Simulation summary

## palmierite (K2Pb(SO4)2), Bi dopant on a Pb site (Bi_Pb)
r2SCAN with HSE06 band edges results
remark: further charges may be stable
zero phonon line (hole capture at charge 0): 4.17 eV
relaxation energy (hole capture at charge 0): 1.69 eV
mean phonon energy (hole capture at charge 0): 52 meV
classical barrier to nonradiative capture (hole capture at charge 0): 0.91 eV
emission peak if radiative (hole capture at charge 0): 2.48 eV
emission width at 300 K (hole capture at charge 0): 0.80 eV

## yavapaiite-type BaGe(PO4)2
r2SCAN with HSE06 band edges results
remark: only lower bounds
n type limit below conduction band: 1.82 eV

## GaO in P41212, (001) surface, ending in Ga over O, from the bulk band edges
hybrid DFT (HSE06) results
ionization potential: 6.45 eV

## Sr2TaN3 in C2/c, Ti on Ta's site, in the growth that favours it most
r2SCAN with HSE06 band edges results
formation energy with Fermi level at valence band top (charge +3): -0.22 eV
formation energy with Fermi level at valence band top (charge +2): 0.14 eV
formation energy with Fermi level at valence band top (charge 0): 1.36 eV
formation energy with Fermi level at valence band top (charge -1): 2.11 eV

## Ag2CdGeS4 in Pmn21, No. 31, Ag vacancy (V_Ag), in the growth environment that most promotes this defect
r2SCAN with HSE06 band edges results
formation energy with Fermi level in mid gap: 0.25 eV

## diamond cubic Si in Fd-3m, Te on Si's site next to interstitial Cl
hybrid DFT (HSE06) results
net spin moment (charge +1): 0 μB

## cubic GaAs, Mg–Mg complex (Mg_Ga–Mg_Ga)
hybrid DFT (HSE06) results
binding energy (positive if they attract) (Fermi level at the valence band's top): -0.28 eV
binding energy (positive if they attract) (Fermi level at mid-gap): -0.28 eV
binding energy (positive if they attract) (Fermi level at the conduction band's bottom): -0.28 eV
binding energy (positive if they attract) (between neutral defects): -0.28 eV

## Cu2ZnGeTe2S2(001) slab in Fmm2, No. 42, top layer half a layer of Cu, then 2 S and, on the other side, top layer half a layer of Cu, then 2 Te
DFT (r2SCAN) results
mean surface energy: 0.44 J/m²
mean tensile surface stress averaged over directions: -0.5 N/m

## LaTi0.125Ga0.875O3 in Pnma, No. 62, random solid solution
r2SCAN+U results
mixing energy: 2.9 meV/atom
interaction parameter: 0.132 eV per shared site
density: 7.07 g/cm³
volume above Vegard's law: 0.1 %

## Ca4GeN4 in P21/c, interstitial N
r2SCAN with HSE06 band edges results
unpaired electrons (charge +2): 1
unpaired electrons (charge +1): 2
unpaired electrons (charge 0): 1
unpaired electrons (charge -1): 0.00

## SrIn2S4 in Fddd, N on S's site, site 32h at 0.01 0.0 0.16
r2SCAN+rVV10 with HSE06 band edges results
unpaired electrons (charge +2): 1
unpaired electrons (charge 0): 1
unpaired electrons (charge -1): 0.00

## RbTiO(PO4) in Pna21, Cl on O's site, site 4a at 0.22 0.55 0.68
r2SCAN with HSE06 band edges results
transition level above valence band (+1/0): 3.87 eV
transition level below conduction band (+1/0): 0.92 eV

## ZnSn3Sb4 in R3m
r2SCAN+rVV10 results
formation energy: 0.05 eV per atom

## LaAuSe2(110) slab in Pbcm, No. 57, top layer 2 Se, then LaSe, from the bulk band edges
r2SCAN+rVV10 results
ionization potential: 5.26 eV

## AgInTeS(11-1) slab in Cc, No. 9, top layer Ag, then S, from the bulk band edges
r2SCAN+rVV10 results
electron affinity: 5.01 eV

## ZnO, B migration by the interstitial mechanism, wurtzite, charge +3
RPA+ on r2SCAN's orbitals results
remark: this method missed its lab check
migration barrier (within the (0 0 1) plane): 1.21 eV

## ordered Hf0.75Zr0.25O2 in I-42m, No. 121, Al dopant on a Hf site (Al_Hf), 2a site at (0, 0, 0)
r2SCAN with HSE06 band edges results
emission width at 300 K (electron capture at charge 0): 0.82 eV

## PbAs2O6 in P-31m, No. 162, Cl dopant on an O site (Cl_O)
hybrid DFT (HSE06) results
remark: further charges may be stable
transition level above valence band (+1/-1): 2.76 eV
transition level below conduction band (+1/-1): 1.10 eV

## MgCdSe2 in P-4m2, Se vacancy, in the growth that favours it most
r2SCAN+rVV10 with HSE06 band edges results
remark: further charges may be stable
formation energy with Fermi level in mid gap: 1.94 eV

## CuAl3P2Se2 in P-4m2, (114) surface, ending in CuAl3P2Se2 over CuAl3P2Se2, from the bulk band edges
hybrid DFT (HSE06) results
ionization potential: 5.69 eV

## Hf2NbC3(10-11) slab in P-3m1, No. 164, top layer half a layer of Nb, then C
DFT (r2SCAN) results
work function: 2.94 eV

## Dy2ZnS4 in Pnma, No. 62, Ni dopant on a Zn site (Ni_Zn)
r2SCAN with HSE06 band edges results
remark: 4f levels left out
transition level above valence band (+1/0): 0.58 eV
transition level below conduction band (+1/0): 2.74 eV
transition level above valence band (0/-1): 2.06 eV
transition level below conduction band (0/-1): 1.27 eV
transition level above valence band (-1/-2): 2.86 eV
transition level below conduction band (-1/-2): 0.47 eV

## alpha-Ca(BH4)2 in Fddd, (001) surface, ending in 2 H over BH2, from the bulk band edges
hybrid DFT (HSE06) results
electron affinity: 2.07 eV

## delafossite AgGaO2 in R-3m, No. 166, interstitial H atom (H_i)
hybrid DFT (HSE06) results
transition level above valence band (+1/0): 1.98 eV
transition level below conduction band (+1/0): 0.04 eV